{"formula": "NaGaSi₂O₆ clinopyroxene", "xc": "DFT (r2SCAN)", "high-frequency dielectric constant ε∞": 2.89, "vibrational part of the static dielectric constant": 4.65, "optical index n": 1.70, "refractive index anisotropy (Δn)": 0.009, "sub-bandgap reflectance": 0.067, "high-frequency polarizability α∞ [Å³ per formula unit]": 9.64}
{"formula": "Mn(SO₄)₂", "sg": "C2/m", "xc": "hybrid DFT (HSE06)", "high-frequency dielectric constant ε∞": 3.41, "optical index n": 1.85, "refractive index anisotropy (Δn)": 0.641, "sub-bandgap reflectance": 0.088, "high-frequency polarizability α∞ [Å³ per formula unit]": 14.4}
{"formula": "CaBiO₃", "sg": "R3", "xc": "DFT (r2SCAN)", "high-frequency dielectric constant ε∞": 4.69, "vibrational part of the static dielectric constant": 17.1, "optical index n": 2.17, "refractive index anisotropy (Δn)": 0.232, "sub-bandgap reflectance": 0.136, "high-frequency polarizability α∞ [Å³ per formula unit]": 9.79}
{"formula": "V₇S₈", "sg": "P1̄", "xc": "PBEsol+U", "high-frequency dielectric constant ε∞": 16.8, "vibrational part of the static dielectric constant": 3.55, "optical index n": 4.10, "refractive index anisotropy (Δn)": 1.762, "sub-bandgap reflectance": 0.369, "high-frequency polarizability α∞ [Å³ per formula unit]": 48.8}